Computed values

W6Ni7 (R-3m), (10-11) surface, 12.1 Å film / DFT (r2SCAN) / electronic density of states near the Fermi level (within about 0.2 eV): 1.089 states/eV per atom
Ir6 Mo5 Ta1 (Pmm2, no. 25) / MACE-MPA-0 (machine-learned potential) / polycrystalline shear modulus in the Voigt-Reuss-Hill approximation: 156.0 GPa / modulus of elasticity (Hill average): 401.6 GPa / maximum zone-centre vibrational frequency of the computational cell: 197.1 cm-1 / mixing energy relative to MoIr and TaIr in the Pmma structure: 8.942 meV/atom / Poisson's ratio (Voigt–Reuss–Hill average): 0.287 / polycrystalline longitudinal sound velocity: 5.621 km/s
B7 N4 P3 (Imm2, no. 44), substitutional C impurity at the N site (site 3 of 4), 25% C-doped / TASK / calculated HOMO-LUMO energy gap ΔE_HL: 0.000 eV
ordered Zr0.5Ti0.5VN2 (R3m, no. 160) / DFT (r2SCAN) (remark: doubtful: the cells may be in different spin or electronic states, so their differences needn't come from the stated change) / electronic density of states near the Fermi level (within about 0.4 eV): 0.578 states/eV per atom
Ag2 Cu1(100) surface (P4/nmm, no. 129), film thickness 9.9 Å / DFT (PBEsol) / surface energy per unit area: 1.31 J/m2
Al2 B2 Ba1 O7 (R32, no. 155) / DFT (PBEsol) / E_f: -2.91 eV atom⁻¹
In3 S2 Se2 (R3m, no. 160) / DFT (LDA) / electronic density of states near the Fermi level (within about 0.4 eV): 0.320 states/eV per atom
Cs1 O4 Rb3 Rh1 (Cm, no. 8) / DFT (PBEsol) (remark: doubtful) / electron effective mass m*: 6.12 m_e
C2 Ni1 Yb1(010) surface (Amm2, no. 38), film thickness 4.5 Å / mBEEF (remark: 4f levels left out; 4f moments left out) / maximum atom-resolved spin moment: 0.000 μ_B
Ge2 Si4 Ta1 Ti2 (C2, no. 5) / PET-OMAD-S (machine-learned potential) / transverse elastic wave velocity in the polycrystal: 3.893 km/s / θ_D from the mean sound velocity: 525.5 K
As2 Ge2 Te5 (P-3m1, no. 164) / hybrid DFT (HSE06) / calculated maximum gap around the Fermi energy: 0.493 eV / calculated HOMO-LUMO energy gap ΔE_HL: 0.493 eV
WMoSi2 (P4mm), (110) surface, 8.9 Å film / hybrid DFT (HSE06) / electronic density of states near the Fermi level (within about 0.2 eV): 0.334 states/eV per atom
Ta5Ti6NbAl12 (I4/mmm) / hybrid DFT (HSE06) (remark: doubtful: it includes the strain energy of another functional's geometry) / mixing energy relative to TiNbAl2 and TaTiAl2 in the P4/mmm structure: 0.897 meV/atom
Ge1 O1 (Pca2_1, no. 29) / DFT (LDA) / direction-averaged hole mass m_h (harmonic mean): 1.167 m_e
IrAl2O6 (P42/mnm), Zn substituting for Al, 1 in 8 / DFT (PBEsol) / substitution energy E_sub: 5.40 eV
S2 Sc2 Se1(100) surface (Immm, no. 71), film thickness 3.7 Å / r²SCAN+SOC (remark: doubtful: it includes the strain energy of another functional's geometry) / surface energy per unit area: 0.77 J/m2